Calculated properties

At the HSE06 level, the Al-Zr pair (Al(Hf)–Zr(Hf)) in monoclinic HfO2 (charge 0, spin 1/2, about C1 symmetry, nucleus: Hf with 7 O at 2.04 to 2.29 Å, 2.29 Å from the atom with the most spin) (remark: a lower, rearranged state exists) shows a local spin population from Voronoi analysis of -0.011 electrons, a net p-electron spin within the atom's projector augmented-wave sphere of -0.001 electrons and a d-projected spin magnetization within the atom's PAW sphere of -0.010 electrons.
According to ωB97X-D3(BJ), the gas-phase protolysis SnH3(CH3) + H2 → SnH4 + CH4 has a Sn–C bond distance (reacting bond, first reactant) of 2.13 Å, a BO_Mayer(Sn–C) of the reacting bond in reactant 1 of 1.04, a first reactant's Hirshfeld charge on tin of 0.39 e, an interatomic distance of the second reactant's H–H bond involved in the reaction of 0.76 Å and a second-reactant H–H Mayer bond order for the bond that reacts of 1.00.
According to B3LYP-D4/C-PCM, the second transition state in the aqueous cleavage of the B-O bond of BF2-OSi(OH)3 (a cluster model of borosilicate glass) by H2F3⁻ (3 further explicit waters, etchant at 1 mol/L, associative path; at this point: H transfer) has a r(B–O_leaving) of 1.538 Å and a magnitude of the unstable-mode frequency of 46 cm⁻¹.
At the HSE06-D3(BJ)//r2SCAN+rVV10 level, the etch step (*N)2Si(OH)2 + H2O(g) + H2O(g) → (*N)Si(OH)3 + *NH + H2O(g) (H2O breaking the Si-N back bond, with a second H2O as the proton's relay; once the site has reacted with 1 H2O; the site also has a dative bond to *NH2) on β-Si3N4(0001) with 6.0 NH2 and 6.0 NH per nm² (1.50 nm² cell) (remark: not checked against measurements) shows a coadsorption energy E_coads of both reactant molecules (negative = bound) of -1.12 eV.
According to r2SCAN+rVV10 on rescaled rev-vdW-DF2 geometries, Ag substituted for one Si atom in the top plane of the Si-terminated hexagonal MoSi2(10-11) surface (remark: the same calculation in rev-vdW-DF2 missed its lab check on pure metals) has an E_f(Ag_Si) with respect to solid Ag and Si of 1.16 eV and a segregation energy relative to the equivalent site 4.5 Å below the surface (negative if this site is favored) of -1.55 eV.
At the RPBE//r2SCAN+rVV10 level, the reaction Al* + 2 Zn(CH3)2(g) → [2 Zn in Al's place, with 1 CH3 adsorbed]* + Al(CH3)3(g) at a top Al atom (originally bonded to 3 O) on unmodified α-Al2O3(0001) surface (in-plane supercell area: 1.37 nm2) (remark: not checked against measurements) shows a conversion-step reaction energy (negative = exothermic) of 2.16 eV.
At the PBEsol + Kubo-Greenwood level, the amorphous phase of Ru65Ti35 (melt-quenched, frozen ions) (remark: the same calculation in r2SCAN missed its lab check on glasses; one sample is partly crystalline; a learned potential made the glass) shows a ρ(T → 0) of 128 μΩ-cm.
At the r2SCAN+rVV10 level, a W atom occupying a Zn lattice site (W(Zn)) in ordered Mg0.5Zn0.5Se [No. 115] (alloy with ordered site occupancies) shows a d_NN(W–Se) at q = 0 of 2.50 Å, a W off-site displacement, q = 0 of 0.40 Å, a d_NN(W–Se) at q = -1 of 2.57 Å and a W off-site displacement, q = -1 of 0.62 Å.
According to r2SCAN-D4/SMD//B3LYP-D4, H3PO4 + Ge(OH)3(NHGeF3) → P(O)(OH)2(OGeF3) + Ge(OH)3(NH2) (in water) (un-ionized molecules at 1 M in pure water, without explicit solvation) (remark: checked against only a few measurements) has a reaction free energy at 25 °C of 18.0 kJ mol⁻¹.
At the rev-vdW-DF2 level, NbI5 on Si-terminated NbSi2(10-12) with a preadsorbed CH3 density of 6.5 × 10¹⁴ cm⁻² (periodic surface cell of 1.53 square nanometres) (remark: this method missed its lab check on clean surfaces; the surface itself rearranges; includes a transfer of charge that depends on the cell, and is probably overstated; may include a further rebuilding of the surface) shows an adsorbate binding energy (negative = attractive) of -1.16 eV.
According to harmonic transition-state theory on r2SCAN+rVV10//rev-vdW-DF2, H2 dissociation (H2* → 2 H*) on Mo(110) with 3.6 preadsorbed PF3 per nm² (periodic surface cell of 1.12 square nanometres) (remark: the same calculation in rev-vdW-DF2 missed its lab check on clean surfaces' barriers) has a common logarithm of the rate constant of the back reaction in s⁻¹ per site, at 300 °C and unit coverages of 3.3.
At the ωB97X-D3(BJ) level, the transition state of the gas-phase protolysis MoCp2Cl2 + CH3OH → Mo(CH3O)CpCl2 + CpH (via the spin-triplet route) shows a Mo-C distance (breaking bond) of 2.50 Å, a Mayer bond order of the breaking Mo–C bond of 0.85, a H-O distance (breaking bond) of 1.28 Å, a Mayer bond order of the breaking H–O bond of 0.34, an interatomic distance R(Mo-O) of the incipient bond of 2.03 Å and a Mayer bond index for the forming Mo-O bond of 0.55.
At the r2SCAN+rVV10 level, the etch step *GaCl + Cl2(g) → *GaCl-Cl + Cl (on 1 P), where Cl is shared with Ga (Cl2 splitting its Cl-Cl bond; once the site has reacted with 1 Cl2) on GaP(110) (clean surface) (lateral cell size: 1.25 nm²) shows an outward supercell dipole with surface-bound products minus that of the starting surface of 0.04 e Å.
According to r2SCAN+rVV10, the removal of one surface atom as Ti(g) on restructured C54 TiSi2(001) with 3.8 O nm⁻² adsorbed on the initially bare surface (in-plane supercell area: 1.57 nm2) (remark: not checked against measurements; a rebuilt layer, which a real surface needn't reach; an upper bound) has a minimum removal energy over the sites sampled, any ligands coming from the surface of 7.30 eV.
According to HISS, a Ga dangling bond with three N back-bonds plus an added H atom near the interface between Si3N4 and the polar faces of GaN (distance from interface 1 0.6 Å, within GaN, (0001) Ga-face in contact with Si3N4) (remark: one site in one model; a lower structure may be missing; the passivant doesn't stay bonded at the defect; a form with H as a separate proton is probably lower; the defect moves or rebonds away from this site; not checked against measurements) has a binding energy of H relative to a free H atom (positive if bound), charge state -1 before and after binding of 1.19 eV.
At the PBEsol level, the band of the bend of OH bonded to Ga (the lower in wavenumber of 2 such; one mode per cell) at the reacting site after the step O-ZrCl3* + H2O → O-ZrCl2(OH)* + HCl (earlier: ZrCl4 binds at O-H and loses Cl as HCl) on amorphous InGaZnO4 slab bearing 6.9 OH per square nanometer of surface (slab model with a cell area of 1.2 nm²) (remark: not checked against measurements; one small patch, and a learned potential made the glass; other bonds also changed, which the equation doesn't show; the product may have lower forms; rough, from few k-points) shows an infrared band strength per cell, summed over the two in-plane axes of 110 km/mol.
At the RPBE on r2SCAN geometries level, a Ca atom occupying an Os lattice site (Ca(Os)) in intermetallic OsAl [No. 221] (element-rich limits at μ_i = μ_i(pure element) or where a vacancy formation energy reaches zero, other compounds neglected) (remark: not checked against measurements) shows a solution energy of Ca under Os-rich conditions, relative to bulk Ca of 2.31 eV and a solution energy of Ca under Al-rich conditions, relative to bulk Ca of 1.58 eV.
According to r²SCAN, V_As near the interface of coherently strained In0.5Al0.5As on In0.5Ga0.5As(001) (6.6 Å into the In0.5Ga0.5As from interface 1, at a site bonded to 2 Ga + 2 In, Fermi level at the VBM of In0.5Ga0.5As, against grey As) (remark: one site in one model; the defect moves or rebonds away from this site; not converged with the cell's size; not checked against measurements) has a formation energy (q = -3) of 4.86 eV.
According to DD-PBE0 on HSE06 geometries, the B-vacancy pair (B(Al)–V(N)) in AlN (aluminum nitride) (charge +2, spin 1/2, about Cs symmetry, nucleus: Al with 3 N at 1.82 to 1.83 Å, 3.45 Å from the atom with the most spin) (remark: the isotropic part lacks core polarization) has an isotropic component of the aluminum-27 hyperfine interaction of 4.60 MHz and an axial part b of the aluminum-27 hyperfine interaction (A∥ = A_iso + 2b) of 6.88 MHz.
At the CCSD(T)//ωB97X-D3(BJ) level, the gas-phase dissociative electron attachment e⁻ + ZrCl3(OEt) → ZrCl2(OEt) + Cl⁻ (remark: not checked against measurements) shows a thermodynamic energy threshold E_thr at 0 K of 1.47 eV.
According to rev-vdW-DF2//r2SCAN+rVV10, the reaction HF(g) → F(surface) + 1/2 H2(g) on initially bare Pd(111), after adsorbing 22.9 F per nm² (0.79 nm² cell) (remark: r2SCAN+rVV10 missed its lab check; a rebuilt layer, which a real surface needn't reach; r2SCAN+rVV10's magnetism here may be an artefact) has an average reaction energy from zero to this coverage of 0.85 eV.
At the HISS level, extra Zn atom at an interstitial site near the amorphous Al2O3/amorphous InGaZn4O7 interface (5.5 Å into the amorphous Al2O3 from interface 1, bonded to 4 O at charge +2) (remark: one site in one model; shallow levels aren't counted; includes a wider rearrangement of the stack; the defect moves or rebonds away from this site) shows a stable charge state across the a-InGaZn4O7 band gap of 2 e.
According to HSE06 + one-dimensional multiphonon theory, the Pt-F pair (Pt(Si)–F(i)) in Si (μ_tot(q = +1) = 0 μB, μ_tot(q = 0) = 1 μB, q = +1 in a metastable atomic configuration) (remark: from an extrapolated curve; other routes probably dominate; such values missed their lab check badly, and real capture can be far faster) has a direct multiphonon electron capture cross-section at 300 K, charge state +1 of 5.1e-20 cm², a direct multiphonon electron capture cross-section at 150 K, charge state +1 of 4.8e-22 cm², a direct multiphonon electron capture cross-section at 450 K, charge state +1 of 8.4e-19 cm², an electron capture coefficient C_n at 300 K by direct multiphonon capture, initial charge state +1 of 1.1e-12 cm³/s, an activation energy of the electron capture cross-section near 300 K, charge state +1 of 0.19 eV and a σ_p (direct multiphonon, 300 K, q = 0) of 2.3e-20 cm².
At the PBE0-D3(BJ)//ωB97X-D3(BJ) level, the gas-phase protolysis Si(CH3)4 + CH3C(O)OH → Si(CH3)3(OC(CH3)(O)) + CH4 (remark: the same calculation in ωB97M-V missed its lab check on activation energies) shows a singlet TS enthalpy relative to isolated reactants (T = 298 K) of 159.1 kJ mol⁻¹.